[MS0] Pt3TeS3Se2 (space group P3m1), Sb atom occupying a S lattice site (site 1 of 3), 1-in-12 replacement: electronic DOS in a window of about ±0.4 eV centered on the Fermi energy = 0.198 states/eV per atom
[optB88-vdW] B2 PdCu (space group Pm-3m), Mg atom occupying a Pd lattice site, Mg doping level: 25%: electronic DOS in a window of about ±0.4 eV centered on the Fermi energy = 0.327 states/eV per atom